Calculated properties

ferroelectric orthorhombic HfO$_{2}$, carbon-scandium pair (C$_\text{O}$–Sc$_\text{Hf}$), charge +2, at a 3-fold site of O, C1 symmetry, local vibrational mode: the highest of 2 by DFT-r2SCAN (remark: its lab check passed, but had no case like this) → harmonic wavenumber 1069 cm-1, harmonic wavenumber (¹³C in place of ¹²C at the defect's C) 1041 cm-1
gaseous B(OMe), name: methoxoboron by binary-encounter-Bethe (BEB) theory on G0W0 levels//ωB97X-D3(BJ) (remark: not checked against measurements) → electron-impact ionization rate coefficient (Maxwellian electrons, kT = 2 eV) 2.1e-16 m³/s, electron-impact ionization rate coefficient (Maxwellian electrons, kT = 3 eV) 1.5e-15 m³/s, electron-impact ionization rate coefficient (Maxwellian electrons, kT = 5 eV) 8.7e-15 m³/s, electron-impact ionization rate coefficient (Maxwellian electrons, kT = 10 eV) 4.3e-14 m³/s
pristine RuAl(110), ordered monolayer of the carboxylic acid C13H26O2 (R-COOH → RCOO* + ½ H2, R = dodecyl), molecular coverage 3.19 nm⁻², 2 per periodic cell by rev-vdW-DF2 (remark: not checked against measurements; r2SCAN+rVV10's magnetism here may be an artefact) → reaction energy per molecule (from the uncoated surface and the gas, negative if favourable) -2.20 eV, reaction energy per area (from the uncoated surface and the gas, negative if favourable) -7.0 eV/nm², work function of the uncoated surface 4.95 eV
cuprite (Cu$_{2}$O), magnesium dopant on a copper site (Mg$_\text{Cu}$), net spin moment: 1 μB for charge 0, 0 μB for charge -1, metastable defect configuration for charge 0 by DFT-HSE06 (remark: such barriers missed their lab check, and real ones can be far lower) → classical capture barrier from the configuration-coordinate curves (electron capture at charge 0) 0.04 eV, Marcus capture barrier (electron capture at charge 0) 0.03 eV
HfSiO$_{4}$/Si(001) interface with a nearby oxygen vacancy, 2.9 Å into the amorphous HfSiO4 from interface 2, the lower (001) face of Si against HfSiO4, at a site bonded to 3 Hf, Fermi level at the VBM of Si, against O2 molecules by DFT-HSE06 (remark: one site in one model; includes a wider rearrangement of the stack; the carrier is trapped on other atoms nearby; not converged with the cell's size; not checked against measurements) → formation energy (charge +1) 4.97 eV
α-quartz SiO2(10-10) with 7.6 vicinal silanols per nm², etch step (*O)3SiF + HF(g) + NH3(g) → (*O)2SiF2 + *OH + NH3(g) (HF breaking the Si-O back bond, with NH3 as the proton's relay), 1.31 nm² cell by r2SCAN+rVV10 (remark: the reference surface relaxed to a lower form) → highest occupied level of the slab (before the step, relative to vacuum) -8.17 eV, lowest unoccupied level of the slab (before the step, relative to vacuum) -1.95 eV, highest occupied level of the slab (after the step, with any gaseous product gone, relative to vacuum) -8.30 eV, lowest unoccupied level of the slab (after the step, with any gaseous product gone, relative to vacuum) -2.17 eV
the gas-phase reaction Hf(MeCp)2(CH3)2 + SiF(OH)(OSiH3)2 → Hf(OSiF(OSiH3)2)(MeCp)2(CH3) + CH4, second reactant: a molecular model of a silanol beside a fluoride; surface modeled: silica by r2SCAN-D4//ωB97X-D3(BJ) (remark: not checked against measurements) → activation enthalpy at 298 K (from separated reactants, singlet path) -1.5 kJ/mol
aqueous cleavage of the Si-O bond of Si(CH3)2-O in the ring Si(CH3)2O(SiH2O)3 (a cluster model of a low-k organosilicate) by water, 3 additional explicit water molecules, pure water, associative pathway, not the lowest one found by PBE0-D3(BJ)/SMD//B3LYP-D4 (remark: this method missed its lab check) → Gibbs energy barrier at 25 °C (largest rise from the reactants or any minimum reached first) 135.3 kJ/mol
ligand redistribution SiHCl$_{3}$(g) + BBr$_{3}$(g) → SiBrCl$_{3}$(g) + BHBr$_{2}$(g) by ωB97X-D3(BJ) → reaction entropy at 298 K and 1 bar 7.0 J/(mol K), zero-point contribution to the reaction enthalpy 1.1 kJ/mol
O vacancy with 2 N in place of 2 O beside it near the interface of amorphous SiO2 on β-Ga2O3(-201), β-Ga$_{2}$O$_{3}$, d = 1.0 Å from interface 1 by TASK (remark: one site in one model; a metastable level in HSE06; involves a charge at which two N have bonded as N2 or its anion; the defect moves or rebonds away from this site; includes a wider rearrangement of the stack; the same calculation in HSE06 missed its lab check) → transition level above valence band of β-Ga2O3 (+4/+3) 1.69 eV, transition level above valence band of β-Ga2O3 (+3/+2) 1.52 eV
gaseous GaBr3(py), name: tribromo(pyridine)gallium by G0W0@ωB97X-D3(BJ)//ωB97X-D3(BJ) (remark: not checked against measurements) → binding energy of occupied level 20 (counted from the highest, with levels of like energy grouped) 26.7 eV, binding energy of occupied level 21 (counted from the highest, with levels of like energy grouped) 26.7 eV, binding energy of occupied level 22 (counted from the highest, with levels of like energy grouped) 26.8 eV, binding energy of occupied level 23 (counted from the highest, with levels of like energy grouped) 30.9 eV
zinc blende BAs, arsenic-arsenic pair (As$_\text{B}$–As$_\text{B}$), lowest-energy configuration for each charge state by HSEsol (remark: not checked against measurements) → relaxation volume (charge 0) 32.1 Å³, slope of the formation energy with tensile biaxial strain in the (001) plane (charge 0, minimum over orientations) -512 meV/%, slope of the formation energy with tensile biaxial strain in the (001) plane (charge 0, maximum over orientations) -340 meV/%, slope of the formation energy with tensile strain under uniaxial stress along [110] (charge 0, minimum over orientations) -253 meV/%, slope of the formation energy with tensile strain under uniaxial stress along [110] (charge 0, maximum over orientations) -117 meV/%
Ge(111), with one F on each top Ge atom, etch step (*Ge)2GeF2 + Cl(g) → (*Ge)GeClF2 + *Ge• (Cl• breaking the Ge-Ge back bond; once the site has reacted with 1 F2), 1.25 nm² cell by HSE06-D3(BJ)//r2SCAN+rVV10 (remark: not checked against measurements; an adsorbed atom starts beneath the surface; the path was followed in a higher electronic state; without the halogen atom's spin-orbit coupling) → reaction energy (from the separated reactants to the product) -1.90 eV
hexagonal TaN (tantalum nitride) (P$\bar{6}$2m, no. 189), diffusion of interstitial iridium by RPBE on r2SCAN geometries (remark: not checked against measurements; may not be converged with the cell's size) → solution energy at the highest saddle (against bulk Ir) 10.31 eV
isolated Rh adatom on a 1T-PtS$_{2}$ monolayer by transition-state theory on rev-vdW-DF2 with r2SCAN+rVV10's prefactor (remark: the same calculation in r2SCAN+rVV10 missed its lab check on barriers) → rate per path of hopping in the easiest direction (25 °C) 1.2e+07 s⁻¹, rate per path of hopping in the easiest direction (100 °C) 1.7e+08 s⁻¹, rate per path of hopping in the easiest direction (250 °C) 3.2e+09 s⁻¹, rate per path of hopping in the easiest direction (400 °C) 1.6e+10 s⁻¹
post-reaction complex of the ligand exchange Mo(CH$_{3}$)$_{2}$Cl$_{2}$ + Al(CH$_{3}$)$_{3}$ → Mo(CH$_{3}$)$_{3}$Cl + Al(CH$_{3}$)$_{2}$Cl in the gas phase, 2S+1 = 3 by PW6B95-D3(BJ)//ωB97X-D3(BJ) (remark: not checked against measurements) → enthalpy at 298 K relative to the separated reactants -102.6 kJ/mol